First-principles data

crystal & symmetry & system & functional & remark & result \\
\hline
cluster of 2 Bi atoms on Cu(111) & - & lowest form found, unreacted with the surface & r2SCAN+rVV10 & this method missed its lab check & energy gain per atom on clustering of isolated adatoms (positive if clustering is favorable) 0.15 eV; energy cost of splitting off one atom as an isolated adatom 0.30 eV; cluster binding energy per atom with respect to atoms in vacuum (> 0 if bound) 3.14 eV \\
otherwise bare Si(001)-(2×1) & - & reaction Ga(CH3)2* → GaCH3* + CH3* (decomposition of an adsorbed fragment; the group's CH3 moves to a surface Si atom that is three or more bonds from its site, and its Ga atom bonds to a surface Si atom that is two bonds from its site) at the two atoms of one dimer (Si-Ga(CH3)2 and Si-CH3), 2.36 nm² cell & r2SCAN+rVV10 & this method missed its lab check on barriers; a state with two lone dangling bonds may have a lower, spin-polarized form & forward reaction barrier, Ea,fwd 0.22 eV; reverse reaction barrier 1.53 eV \\
wurtzite gallium nitride & - & Re_Ga, net spin 0 μB at charge +4 and 1 μB at charge +3 & HISS & an unsure charge correction; such values missed their lab check & vertical emission energy for recombination of a conduction band electron with the defect in charge state +4 2.97 eV; Franck-Condon photoionization energy for hole release from charge +4 1.09 eV \\
decomposition of adsorbed SiBr₂ to adsorbed SiBr and adsorbed Br on the silicon-terminated (101̄1) face of hexagonal MoSi₂ & - & - & harmonic transition-state theory on RPBE//rev-vdW-DF2 & - & log10 of the forward rate constant in s⁻¹ at 200 °C 10.4; log10 of the forward rate constant in s⁻¹ at 300 °C 10.7; log10 of the forward rate constant in s⁻¹ at 400 °C 11.0; common logarithm of the reaction probability per molecule striking the surface from the gas at 300 °C 0.0 \\
bare Ru(0001) surface & - & reaction [C6H17N2Si]* + Hf(OtBu)4 → OtBu* + [C6H17N2Si]Hf(OtBu)3* (Hf(OtBu)4 = tetrakis(tert-butoxo)hafnium) at a full inhibitor layer of bis(dimethylamino)dimethylsilane (bound by SiMe2(NMe2)2 → SiC6H17N2* + ½ H2; 1.9 per nm²), 1.57 nm² cell, gas at 10 Pa & transition-state theory on optB88-vdW//r2SCAN+rVV10 & not checked against measurements; a structure isn't fully relaxed; from a constrained structure, not a true saddle; the final products' energy is unknown; with estimated vibrations & log10 of net reaction events per site per second at 150 °C, disregarding competing reactions -42.6; log10 of net reaction events per site per second at 250 °C, disregarding competing reactions -35.5; log10 of net reaction events per site per second at 350 °C, disregarding competing reactions -30.6 \\
α-cristobalite SiO2(101) with 4.9 single silanols per nm² & - & etch step (*O)3Ge(OH) + HF(g) + H2O(g) → (*O)3GeF + H2O(g) + H2O(g) (HF replacing OH, with H2O as the proton's relay; Ge in place of the reacting Si atom), 1.63 nm² cell & transition-state theory on HSE06-D3(BJ)//r2SCAN+rVV10 with a CCSD(T) cluster correction & r2SCAN+rVV10 missed its lab check on barriers; a lower path may exist; the products lie above the transition state & log10 of the rate constant in s⁻¹ for reaction from the adsorbed state at 25 °C -3.1; log10 of the rate constant in s⁻¹ for reaction from the adsorbed state at 250 °C 3.4; log10 of the rate constant in s⁻¹ for reaction from the adsorbed state at 600 °C 6.7 \\
scandium trialuminide & Pm3̄m & N bound to the Al vacancy, N next to 3 Al and 2 Sc, including the vacancy's formation, N taken from N2 gas, removed Al referred to the pure element & r2SCAN+rVV10 on rescaled r2SCAN geometries & not checked against measurements & energy of solution ΔE_sol (ZPE not included) 0.14 eV; solution energy including r2SCAN zero-point energy 0.16 eV \\
bare alpha-Al₂O₃ (0001) & - & surface Al atom (bonded to 3 O, and to N of the adsorbate; 0.4 Å above the adsorbate-free surface's top heavy atom) beside reacted SiH3(NiPr2) (split into C6H16NSi (on Al and O) and H (on Al)), coverage 0.73 per nm² & r2SCAN ΔSCF on r2SCAN+rVV10 geometries & its lab check passed, but had no case like this; other products may be lower & EB(Al 2p3/2) − EB(substrate Al 2p3/2) 0.27 eV; Al 2p3/2 XPS shift due to initial-state effects, measured from the substrate's own peak 0.09 eV; final-state component of the Al 2p3/2 CLS (referenced to the substrate line) 0.18 eV \\
the gas-phase reaction WI2 → WI + I & - & - & ωB97M(2)//PBE0-D3(BJ) & - & bond dissociation enthalpy at 298 K 313.6 kJ mol⁻¹ \\
two-atom system of uncharged Sc and Xe in free space & - & lowest electronic state found, relative to the separate atoms & scalar-relativistic Hartree-Fock & not checked against measurements & interaction potential at an internuclear distance of 2 Å 8.173 eV; interaction potential at an internuclear distance of 2.2 Å 4.596 eV; interaction potential at an internuclear distance of 2.4 Å 2.688 eV; interaction potential at an internuclear distance of 2.6 Å 1.656 eV; interaction potential at an internuclear distance of 2.8 Å 1.090 eV; interaction potential at an internuclear distance of 3 Å 0.759 eV \\
HfO₂ (polar orthorhombic, No. 29) doped with Sc and Ta on 3.12% and 3.12% of the cation sites respectively & - & stress-free, one quasi-random Hf30ScTaO64 cell, uniform polarization reversal through the tetragonal structure & r2SCAN+rVV10 & this method missed its lab check; real films switch at far lower fields & Ec,int from the path's maximum slope, forward direction 18.6 MV/cm; intrinsic coercive field from max. dE/dP along the path, backward switching 19.9 MV/cm \\
surface-bound NH on silicon-terminated CoSi₂(111) & - & - & optB88-vdW//rev-vdW-DF2 & the same calculation in rev-vdW-DF2 missed its lab check & E_f (vs. NH₃(g), H₂(g)) 0.21 eV \\
gaseous PtOF & - & name: fluorooxoplatinum & ωB97X-D3(BJ) & a ground state's spin is unsure & r(Pt-O) 1.743 Å; r(Pt-F) 1.902 Å; bond angle ∠(F–Pt–O) 180 ° \\
bare Mo(110) surface & - & H2O adsorbed on a full inhibitor layer of ethanol (bound by EtOH → C2H5O* + ½ H2; 5.9 per nm²), 1.54 nm² cell & RPBE//r2SCAN+rVV10 & r2SCAN+rVV10 missed its lab check on layers' densities and losses; includes a rearrangement of the surface; the reference surface relaxed to a lower form & molecular ΔE_ads (negative for binding) 0.14 eV \\
reaction Rh(Me-amd)(CO)2* → Rh(CO)2* + Me-amd* on Rh(111) & - & Me-amd: N,N'-dimethylacetamidinate & harmonic transition-state theory on rev-vdW-DF2 & this method missed its lab check on barriers & log10 of the forward rate constant in s⁻¹ at 200 °C 9.7; log10 of the forward rate constant in s⁻¹ at 300 °C 10.1; log10 of the forward rate constant in s⁻¹ at 400 °C 10.5; log₁₀(k_−1/s⁻¹), reverse step, per site with θ = 1 for each reacting adsorbate, T = 300 °C 9.1; common logarithm of the reaction probability per molecule striking the surface from the gas at 300 °C 0.0 \\
β-silicon nitride & - & Irᵢ, net spin 1 μB at charge 0 and 0 μB at charge -1 & DD-r2SCAN & such values missed their lab check & 0 K emission peak width (FWHM) for capture of a CBM electron by the 0 charge state 0.47 eV; spectral width of the emission at T = 0 K (h⁺ capture, initial q = -1) 0.52 eV \\
cobalt cluster (n = 6) on a bare monoclinic-phase HfO₂(1̄11) substrate & - & lowest flat-lying form & r2SCAN+rVV10 & the flat form isn't level & minimum Co-Co interatomic distance in the cluster 2.22 Å; shortest adsorbate–O(surface) distance 1.90 Å; cluster charge by Bader (QTAIM) partitioning 0.58 e; sum of the Hirshfeld spin moments of the cluster atoms 12.0 Bohr magnetons; adhesion energy from a single-point free-cluster reference at the supported geometry (positive if bound) 7.54 eV \\
gaseous LaMe2 & - & name: dimethyllanthanum & ωB97X-D3(BJ) & - & Hirshfeld charge on La 0.65 e; charge per CH3 ligand (Hirshfeld) -0.33 e; spin population (Hirshfeld) of the lanthanum atom 0.96; Hirshfeld spin population per CH3 ligand 0.02 \\
free-standing Hf₀.₅Zr₀.₅O₂ slab (parent phase: monoclinic P21/c, orientation: (001), cation layers: 4) & - & Hf and Zr in alternate planes, in-plane lattice relaxed, with areas as cut, bare & PBEsol on r2SCAN+rVV10 geometries & not checked against measurements; the film left that phase as it relaxed, and what it became depends on the search & slab energy in excess of the bulk crystal divided by the total area of both surfaces 1.014 J m⁻²; E − E(bulk monoclinic P21/c) 420.9 meV per cation; vacuum-level difference ΔE_vac between the two sides (absolute value) 0.00 eV \\
the gas-phase dissociative electron attachment e⁻ + MoCl5(SH) → MoCl5⁻ + SH & - & - & PBE0-D3(BJ)//ωB97X-D3(BJ) & not checked against measurements & 0 K thermochemical threshold energy -3.34 eV \\
rutile-phase TiO₂ containing 1 Sc and 1 Ta in place of Ti atoms per 16 formula units & - & lowest arrangement found, stress-free, space group Fmm2, the ideal rutile cell's axes a ≤ b, single domain at 0 K and fixed strain & r2SCAN+rVV10 with PBEsol's Born charges and ε∞ & this method missed its lab check; a very soft mode makes the permittivity uncertain along one axis; functionals disagree over twofold along one direction; functionals disagree on how polar it is; the cell is polar, so this may be a frozen ferroelectric's response; its symmetry isn't settled; undoped rutile TiO2 comes out much too soft & isotropic average of the static dielectric tensor 1940; εa(0) 2510; static relative permittivity along the b axis 2510; static dielectric constant along c 790 \\
a-InGaZnO₄ at a low density of 5.24 g/cm³ & - & Zn atom (neighbours O at 1.88, 1.92, 2.03 and 2.16 Å; nearest metal In at 3.09 Å; 3.86 Å from the defect) at an O vacancy (charge +2; the missing O was bonded to 3 In and 1 Zn; nearest metals In at 2.4 Å, In at 2.6 Å, Zn at 2.8 Å, In at 3.2 Å and Zn at 3.3 Å) & r²SCAN & such values missed their lab check; a learned potential made the glass; includes a lasting rearrangement of the glass; the sign means little, as η is near 1 & C_Q (e²qQ/h) of ⁶⁷Zn 30.0 MHz; asymmetry parameter η of the electric field gradient tensor 0.98 \\
amorphous In-Ga-Zn oxide (In:Ga:Zn = 1:3:6) & - & O atom (bonded to 1 In, 2 Ga and 1 Zn at 1.84 to 2.11 Å), defect-free, quenched sample 3 & HSE06 on r2SCAN geometries & such values missed their lab check; a learned potential made the glass & C_Q (e²qQ/h) of ¹⁷O 3.28 MHz \\
amorphous AlOF model & - & ligand transfer F* + Hacac → acac* + HF, which hands acac to a top Al atom (originally bonded to 4 F and 2 O), 1.39 nm² cell & rev-vdW-DF2//r2SCAN+rVV10 & r2SCAN+rVV10 missed its lab check on barriers; a higher saddle may lie on the way; a lower path may exist; one site of one small amorphous model; other bonds change too; the barrier may be largely the molecule's release from another site; the starting site has a lower form & backward barrier from the adsorbed product state 0.11 eV \\